DFT results

When rhombohedral TmSc3O6 (R3) is calculated with r2SCAN, the volume is 12.1 Å3/atom.
When monoclinic ScBO3 (P2_1) is calculated with r2SCAN, the shear modulus of elasticity is 82 GPa and the Young's modulus (Y) is 212 GPa.
When Hg3Cd4Te6I2 (P3m1) is calculated with r2SCAN, the ΔE_f is -0.42 eV atom⁻¹.
We ran r2SCAN on orthorhombic Y6B (Cmcm) and found that its net magnetic moment μ is 0.00 Bohr magnetons per atom.
We ran r²SCAN+U on hexagonal FeRhO3 (P6_3/mmc) and found that its ΔE_f is -1.30 eV atom⁻¹.
When HfO(C2O4) (Pnna) is calculated with r²SCAN+rVV10, the mass per unit volume is 4.98 g/cm^3, the energy above the lowest-energy combination of other phases is 115 meV atom⁻¹ and the cohesive energy per atom is 6.66 eV atom⁻¹.
When Ba2Fe2Zn2GeAs3 (Pm) is calculated with r2SCAN, the volume is 22.3 Å3/atom.
When orthorhombic IrV2O6 (Cmmm) is calculated with r2SCAN, the mass per unit volume is 7.16 g/cm^3, the energy above the lowest-energy combination of other phases is 36 meV atom⁻¹, the cohesive energy per atom is 5.77 eV atom⁻¹ and the N(E_F) is 0.33 per eV per atom.
We ran HSE06 on orthorhombic BiFe2AsO6 (Cmc2_1) and found that its HSE06-calculated average altermagnetic (AM) splitting of opposite-spin bands is 0.085 eV.
We ran r2SCAN on tetragonal Co3NiPt5 (I4mm) and found that its mass per unit volume is 16.54 g/cm^3, its energy above the lowest-energy combination of other phases is 5 meV atom⁻¹, its cohesive energy per atom is 5.39 eV atom⁻¹ and its N(E_F) is 0.85 per eV per atom.
We ran HSE06 on rhombohedral Fe2MoO6 (R3m) and found that its ΔE_f is -1.73 eV atom⁻¹.
We ran r²SCAN+U+rVV10 on monoclinic V2WO7 (P2_1) and found that its mass per unit volume is 6.31 g/cm^3 and its energy above the lowest-energy combination of other phases is 33 meV atom⁻¹. In the lab, V2WO7 (monoclinic, C2) shows a density of 5.41 g/cm³ (directly measured, not X-ray).
When monoclinic HfNbNi2 (P2_1/m) is calculated with r2SCAN, the theoretical E_gap is 0.00 eV.
When CoAs (Pnma) is calculated with r2SCAN, the net magnetic moment μ is 0.17 Bohr magnetons per atom.
When orthorhombic CPN3 (Cmcm) is calculated with r²SCAN+rVV10, the net magnetic moment μ is 0.00 Bohr magnetons per atom.
We ran r2SCAN on monoclinic Ca4Ga5As (Cm) and found that its mass per unit volume is 4.30 g/cm^3, its energy above the lowest-energy combination of other phases is 96 meV atom⁻¹, its cohesive energy per atom is 3.24 eV atom⁻¹ and its N(E_F) is 0.39 per eV per atom.
When monoclinic SrScO2 (C2/m) is calculated with r2SCAN, the maximum atomic magnetic moment μ_max is 0.09 μ_B, the saturation magnetic polarisation J_s is 0.00 T and the absolute value of the spin polarization at E_F is 34 %.
We ran r²SCAN+U on tetragonal CoTiO4 (I4_1md) and found that its energy by which the lowest altermagnetic ordering is favored over its best non-AM competitor is -10.1 meV per magnetic atom.
When tetragonal Ca2TiVN4 (P4mm) is calculated with r2SCAN, the volume is 13.2 Å3/atom.
We ran r2SCAN on BiGaO3 (Pc) and found that its ΔE_f is -1.66 eV atom⁻¹.
We ran r²SCAN+rVV10 on trigonal ordered GaSb0.5As1.5 (P3m1) and found that its ΔE_f is -0.26 eV atom⁻¹.
We ran r2SCAN on hexagonal Ni3Pt (P6_3/mmc) and found that its ΔE_f is -0.06 eV atom⁻¹.
We ran r2SCAN on cubic LiMn2Ga (F-43m) and found that its volume is 14.0 Å3/atom.
We ran r²SCAN with spin-orbit coupling on rhombohedral Pb2SbBr (R-3m) and found that its E_g (r2SCAN+SOC) is 0.00 eV.